Ba2Fe2Si2C (space group C2/m, No. 12)
functional: r²SCAN
electrons per atom (filled shells, Ba 5p): 6.0
band centre from the Fermi level (filled shells, Ba 5p): -13.38 eV
electrons per atom (filled shells, Fe 3d): 6.8
band centre from the Fermi level (filled shells, Fe 3d): -2.33 eV
electrons per atom (filled shells, Si 3p): 3.4
band centre from the Fermi level (filled shells, Si 3p): -2.28 eV

CoTiF6 (space group C2/m)
functional: r²SCAN+U
electrons per atom (filled shells, Co 3d): 7.1
band centre from the valence band top (filled shells, Co 3d): -2.09 eV
electrons per atom (filled shells, Ti 3d): 1.7
band centre from the valence band top (filled shells, Ti 3d): -5.03 eV
electrons per atom (filled shells, F 2p): 5.6
band centre from the valence band top (filled shells, F 2p): -3.94 eV

Sc4PTe3 (space group Cmmm, No. 65)
functional: r²SCAN
electrons per atom (filled shells, Sc 3d): 1.9
band centre from the Fermi level (filled shells, Sc 3d): -2.79 eV
electrons per atom (filled shells, P 3p): 4.1
band centre from the Fermi level (filled shells, P 3p): -3.70 eV
electrons per atom (filled shells, Te 5s): 1.7
band centre from the Fermi level (filled shells, Te 5s): -12.49 eV

C10H18Cu2N4O10 (space group P-1, No. 2)
functional: r²SCAN+rVV10
electrons per atom (filled shells, N 2p): 4.3
band centre from the valence band top (filled shells, N 2p): -6.08 eV
electrons per atom (filled shells, H 1s): 0.5
band centre from the valence band top (filled shells, H 1s): -7.19 eV
electrons per atom (filled shells, Cu 3d): 9.3
band centre from the valence band top (filled shells, Cu 3d): -2.11 eV

Ca2Ag6Al3 (space group R-3c, No. 167)
functional: r²SCAN
electrons per atom (filled shells, Ag 4d): 9.8
band centre from the Fermi level (filled shells, Ag 4d): -5.27 eV
electrons per atom (filled shells, Al 3p): 2.8
band centre from the Fermi level (filled shells, Al 3p): -2.92 eV

Ti10Al3Sb3 (space group P-62m)
functional: r²SCAN
electrons per atom (filled shells, Sb 5p): 3.7
band centre from the Fermi level (filled shells, Sb 5p): -4.00 eV

Ni2Te3O8 (space group C2/c, No. 15)
functional: r²SCAN+U
electrons per atom (filled shells, Ni 3d): 8.2
band centre from the valence band top (filled shells, Ni 3d): -2.56 eV
electrons per atom (filled shells, Te 5s): 1.4
band centre from the valence band top (filled shells, Te 5s): -8.51 eV
electrons per atom (filled shells, Te 5p): 1.9
band centre from the valence band top (filled shells, Te 5p): -4.42 eV

BaPd2Ge2 (space group Cmcm, No. 63)
functional: r²SCAN
electrons per atom (filled shells, Ba 5p): 6.0
band centre from the Fermi level (filled shells, Ba 5p): -13.89 eV
electrons per atom (filled shells, Pd 4d): 9.3
band centre from the Fermi level (filled shells, Pd 4d): -3.52 eV
electrons per atom (filled shells, Ge 4s): 1.6
band centre from the Fermi level (filled shells, Ge 4s): -8.51 eV

Pd5InAl2 (space group I4/mmm)
functional: r²SCAN
electrons per atom (filled shells, Pd 4d): 9.4
band centre from the Fermi level (filled shells, Pd 4d): -3.42 eV
electrons per atom (filled shells, In 5s): 1.1
band centre from the Fermi level (filled shells, In 5s): -6.17 eV
electrons per atom (filled shells, In 5p): 1.9
band centre from the Fermi level (filled shells, In 5p): -3.66 eV

RhPdP (space group P4/nmm, No. 129)
functional: r²SCAN
electrons per atom (filled shells, Rh 4d): 8.1
band centre from the Fermi level (filled shells, Rh 4d): -3.85 eV
electrons per atom (filled shells, Pd 4d): 9.2
band centre from the Fermi level (filled shells, Pd 4d): -3.25 eV
electrons per atom (filled shells, P 3p): 3.4
band centre from the Fermi level (filled shells, P 3p): -5.75 eV

C15H15N5O3Zn (space group P-1, No. 2)
functional: r²SCAN+rVV10
electrons per atom (filled shells, Zn 3d): 9.9
band centre from the valence band top (filled shells, Zn 3d): -4.86 eV
electrons per atom (filled shells, C 2p): 2.7
band centre from the valence band top (filled shells, C 2p): -5.45 eV
electrons per atom (filled shells, O 2p): 4.8
band centre from the valence band top (filled shells, O 2p): -3.67 eV

Co3OF5 (space group P21)
functional: r²SCAN+U
electrons per atom (filled shells, Co 3d): 7.0
band centre from the valence band top (filled shells, Co 3d): -2.98 eV
electrons per atom (filled shells, O 2p): 5.0
band centre from the valence band top (filled shells, O 2p): -2.75 eV
electrons per atom (filled shells, F 2p): 5.7
band centre from the valence band top (filled shells, F 2p): -4.46 eV

silver carbonate (Ag2CO3) (space group C2/c, No. 15)
functional: r²SCAN+rVV10
electrons per atom (filled shells, Ag 4d): 9.9
band centre from the valence band top (filled shells, Ag 4d): -2.83 eV
electrons per atom (filled shells, C 2p): 1.4
band centre from the valence band top (filled shells, C 2p): -7.60 eV
electrons per atom (filled shells, O 2p): 4.8
band centre from the valence band top (filled shells, O 2p): -4.88 eV

Ti2Mn3Sb2 (space group R3m, No. 160)
functional: r²SCAN
electrons per atom (filled shells, Sb 5p): 4.0
band centre from the Fermi level (filled shells, Sb 5p): -4.14 eV

La3Pd2Al7 (space group R-3m, No. 166)
functional: r²SCAN
electrons per atom (filled shells, Al 3p): 2.1
band centre from the Fermi level (filled shells, Al 3p): -2.84 eV

Ba3Ga2As4 (space group C2/m)
functional: r²SCAN+rVV10
electrons per atom (filled shells, Ba 5p): 6.0
band centre from the Fermi level (filled shells, Ba 5p): -13.54 eV
electrons per atom (filled shells, Ga 4s): 1.1
band centre from the Fermi level (filled shells, Ga 4s): -6.97 eV
electrons per atom (filled shells, Ga 4p): 1.9
electrons per atom (filled shells, As 4s): 1.7

Zr2Ru5B2P (space group P4/mbm)
functional: r²SCAN
electrons per atom (filled shells, Zr 4d): 2.9
band centre from the Fermi level (filled shells, Zr 4d): -3.00 eV
electrons per atom (filled shells, Ru 4d): 7.3
band centre from the Fermi level (filled shells, Ru 4d): -2.95 eV
electrons per atom (filled shells, B 2p): 2.4
band centre from the Fermi level (filled shells, B 2p): -4.30 eV

LaNi6Ga6 (space group Immm, No. 71)
functional: r²SCAN
electrons per atom (filled shells, La 5d): 2.6
band centre from the Fermi level (filled shells, La 5d): -3.19 eV
electrons per atom (filled shells, La 4f): 0.2
band centre from the Fermi level (filled shells, La 4f): -2.03 eV
electrons per atom (filled shells, Ni 3d): 8.8
band centre from the Fermi level (filled shells, Ni 3d): -2.02 eV

Y2MnCo3Ge4 (space group P-4m2, No. 115)
functional: r²SCAN
electrons per atom (filled shells, Y 4d): 2.2
band centre from the Fermi level (filled shells, Y 4d): -2.68 eV
electrons per atom (filled shells, Mn 3d): 5.6
band centre from the Fermi level (filled shells, Mn 3d): -2.93 eV
electrons per atom (filled shells, Co 3d): 8.0
band centre from the Fermi level (filled shells, Co 3d): -1.77 eV

PdGaTeO6 (space group C2/c, No. 15)
functional: r²SCAN
electrons per atom (filled shells, Pd 4d): 8.1
band centre from the valence band top (filled shells, Pd 4d): -3.11 eV
electrons per atom (filled shells, Ga 4s): 0.5
band centre from the valence band top (filled shells, Ga 4s): -6.88 eV
electrons per atom (filled shells, Ga 4p): 0.7
band centre from the valence band top (filled shells, Ga 4p): -4.83 eV

Ag8Zn2Ga (space group C2/m)
functional: r²SCAN
electrons per atom (filled shells, Ga 4p): 2.7
band centre from the Fermi level (filled shells, Ga 4p): -3.30 eV

Hf4SnSb7 (space group Pm, No. 6)
functional: r²SCAN
electrons per atom (filled shells, Hf 5d): 3.2
band centre from the Fermi level (filled shells, Hf 5d): -2.57 eV
electrons per atom (filled shells, Sn 5s): 1.4
band centre from the Fermi level (filled shells, Sn 5s): -7.54 eV
electrons per atom (filled shells, Sn 5p): 2.7
band centre from the Fermi level (filled shells, Sn 5p): -3.58 eV

Sc6FeCo (space group I4/mmm, No. 139)
functional: r²SCAN
electrons per atom (filled shells, Sc 3d): 1.9
band centre from the Fermi level (filled shells, Sc 3d): -1.16 eV
electrons per atom (filled shells, Fe 3d): 7.0
band centre from the Fermi level (filled shells, Fe 3d): -1.32 eV
electrons per atom (filled shells, Co 3d): 7.9
band centre from the Fermi level (filled shells, Co 3d): -1.95 eV

Sc2Pt2GeSi3 (space group Cm, No. 8)
functional: r²SCAN
electrons per atom (filled shells, Ge 4p): 2.9
band centre from the Fermi level (filled shells, Ge 4p): -4.05 eV
electrons per atom (filled shells, Si 3p): 2.9
band centre from the Fermi level (filled shells, Si 3p): -4.41 eV